Calculations on Li on Pb's site in rock-salt PbSe (Fm-3m) with r2SCAN+rVV10 yield a distance from the Li atom to its nearest neighbour, Se (charge -1) of 2.93 Å and a displacement of the Li atom from the lattice site (charge -1) of 0.04 Å.